Simulation summary

compound & functional & total magnetic moment per atom [μB/atom] \\
\hline
B2 YIr & rev-vdW-DF2 & 0.00 \\